* Cs$_2$TeO$_3$ in P321, #150: r2SCAN, of the electrons alone, at long wavelengths optical index n 1.670, Δn 0.036
* ScO$_2$H in Cmc2$_1$, #36: r2SCAN, of the electrons alone, at long wavelengths optical index n 1.857, Δn 0.158
* InBiTl$_2$S$_4$ in R-3m, #166: r2SCAN, of the electrons alone optical index n 3.255, Δn 0.167
* 6H-BaGeO3 in P63/mmc: r2SCAN, of the electrons alone, at long wavelengths optical index n 2.111, Δn 0.018 [experiment: BaGeO3 (hexagonal): refractive index 1.726 (at 589 nm, greatest principal value)]
* AlRbF$_4$ in Amm2, #38: r2SCAN, of the electrons alone, at long wavelengths optical index n 1.392, Δn 0.015
* KN$_3$ in P4/mmm, #123: r2SCAN, of the electrons alone, at long wavelengths optical index n 1.536, Δn 0.392 [experiment: KN3 (I4/mcm): size of the birefringence 0.14 (at 589 nm, approximate value)]
* GeAs2 in Pnma: r2SCAN, of the electrons alone, at long wavelengths optical index n 3.950, Δn 0.568
* ZnZrO3 in R3c: r2SCAN, of the electrons alone, at long wavelengths optical index n 2.141, Δn 0.037
* Cu$_3$Na$_3$P$_2$ in R-3m, #166: PBEsol, of the electrons alone, at long wavelengths optical index n 3.824, Δn 1.432
* MgPH in C2, #5: r2SCAN, of the electrons alone, at long wavelengths optical index n 2.299, Δn 0.062
* ordered Na$_{1.5}$Li$_{2.5}$SiO$_4$ in I4$_1$, #80: r2SCAN, of the electrons alone, at long wavelengths optical index n 1.569, Δn 0.005
* BeGeO$_3$ in Cc, #9: r2SCAN, of the electrons alone optical index n 1.700, Δn 0.029
* CaP2O6 in C2/m: r2SCAN, of the electrons alone, at long wavelengths optical index n 1.513, Δn 0.052 [experiment: CaP2O6 (tetragonal): refractive index 1.588]
* BeNa$_2$F$_4$ in P2$_1$/c, #14: r2SCAN, of the electrons alone, at long wavelengths optical index n 1.352, Δn 0.003
* BiTlS$_2$ in R-3m, #166: r2SCAN, of the electrons alone, at long wavelengths optical index n 3.529, Δn 0.106
* HfZnCu$_2$Te$_4$ in P-42m, #111: PBE, of the electrons alone optical index n 2.891, Δn 0.042